Calculated properties

We ran r2SCAN+U on β-MnO₂ (P4₂/mnm) and found that its largest altermagnetic splitting is 0.62 eV, its mean altermagnetic splitting is 0.087 eV and its lead of the best altermagnetic order over the best other is 0.1 meV per magnetic atom. When Ga3Ge6N11 (Cm) (no spin) is calculated with DFT-r2SCAN, the density is 5.55 g/cm³ and the cohesive energy is 4.45 eV/atom.